DFT results

ordered RbMo₀.₅W₀.₅Cl₆ in R-3m, No. 166 (+3% biaxial strain parallel to (0001)) was studied in PET-OMat-S (machine-learned potential), where its volume per atom equals 32.3 Å^3/atom.
V₃Ti₃C₄ in P3m1, No. 156 was studied in optPBE-vdW, where its volume per atom equals 11.5 Å^3/atom.
Within GGA-PBEsol, Fe2P-type palladium silicide (-2% biaxial strain parallel to (10-10)) is found to have a density of electronic states g(E) within roughly 0.2 eV on either side of the Fermi level of 0.201 states/eV per atom, a ΔE vs. the undeformed cell of 7.201 meV/atom and an average in-plane stress (σxx + σyy)/2 (tensile > 0) of -4.372 GPa.
Y2CoIr2Au in C2/m was studied in r²SCAN, where its density of electronic states g(E) within roughly 0.2 eV on either side of the Fermi level equals 0.574 states/eV per atom, its degree of spin polarisation around EF equals -21.36 % and its largest atomic spin magnetic moment equals 1.870 Bohr magnetons.
Within HISS, CH4N2O in P21212 (at 2 GPa) is found to have a calculated Eg (direct) of 7.991 eV and a harmonic average of the effective mass of holes over crystal directions of 3.220 m_0.
Within GGA-PBEsol, PbMnSr in P4/nmm, No. 129 (constrained to the SrMnGe lattice) is found to have a density of electronic states g(E) within roughly 0.2 eV on either side of the Fermi level of 0.908 states/eV per atom, a degree of spin polarisation around EF of -48.54 %, a largest atomic spin magnetic moment of 2.733 Bohr magnetons and an orbital moment m_orb of the most strongly magnetic element of 0.032 Bohr magnetons.
Lu₂SbBi in R-3m, No. 166 was studied in HSE, where its min. optical phonon freq. at Γ (imag. as negative) equals 81.68 1/cm.
Within PET-MAD-S 1.6 (machine-learned potential), Ga₃Sc₂YN₆ in Cm, No. 8 is found to have a formation energy of -1.09 eV per atom.
Al₃BN₂P₂ in P3m1, No. 156 was studied in vdW-DF2, where its formation energy equals -0.82 eV per atom.
Nb5Ag in Cmmm was studied in GGA-PBEsol, where its density of electronic states g(E) within roughly 0.2 eV on either side of the Fermi level equals 0.932 states/eV per atom.
Within GGA-PBEsol, NiCr₅Te₈ in P2/m, No. 10 (-0.5% biaxial strain parallel to (001)) is found to have a net magnetic moment μ of 1.01 μB per atom.
MnLaSbO₆ in P312, No. 149 (9 GPa) was studied in r²SCAN (remark: doubtful), where its harmonic average of the effective mass of holes over crystal directions equals 2.644 m_0.
Within GGA-PBEsol, GeAs₂S₂Te₂ in Pmm2, No. 25 is found to have a volume per atom of 24.4 Å^3/atom.
PbN₃Br in P2₁/m, No. 11 was studied in PET-OMAD-S (machine-learned potential), where its volume per atom equals 17.8 Å^3/atom.
CdK₂GeSe₃S in Cmc2₁, No. 36 was studied in HSE, where its volume per atom equals 27.6 Å^3/atom.
Within GGA-PBEsol, PtAgSr₆ in P-3, No. 147 is found to have a volume per atom of 42.8 Å^3/atom.
SeBr₃ in Cm, No. 8 (2 GPa) was studied in DFT-LDA, where its calculated VBM–CBM gap equals 1.44 eV.
Within HSE, FeTe₃ in P2₁/m, No. 11 is found to have a density of electronic states g(E) within roughly 0.2 eV on either side of the Fermi level of 0.283 states/eV per atom.
Within GGA-PBEsol, ordered Zr₀.₇₅Hf₀.₂₅O₂ in Pmm2, No. 25 is found to have a min. optical phonon freq. at Γ (imag. as negative) of 86.23 1/cm, an average high-frequency dielectric constant of 5.480 and a static refractive index n(0) averaged over directions of 2.341.
Within r2SCAN+D3(BJ)-ATM, Ti₃Si₂O in C2/m, No. 12 is found to have a formation energy of -1.08 eV per atom.
Within PET-OMat-S (machine-learned potential), Al₆Cu₂AgNi in P3m1, No. 156 is found to have a volume per atom of 15.3 Å^3/atom.
Within r²SCAN, SnTi₃ in Pmmn, No. 59 (+2% axial strain along [001] at fixed cross-section) is found to have an average nearest-neighbour interatomic distance of 2.843 Å, a distance from tin to the closest atom in its first coordination shell of 2.856 Å and a maximum first-shell bond length around tin of 3.122 Å.
Within GGA-PBEsol, BeZn2Se2Te in P3m1 is found to have a harmonic average of the effective mass of holes over crystal directions of 0.293 m_0.
Within GGA-PBEsol, PtRbCsCl₄Br₂ in I-4m2, No. 119 is found to have a CBM effective mass of 0.63 m_0.